{"compound": "Br atom loss from gaseous SnClBr to form SnCl", "method": "r²SCAN-D4//ωB97X-D3(BJ)", "remark": "not checked against measurements", "bond dissociation energy at 0 K [eV]": 3.45}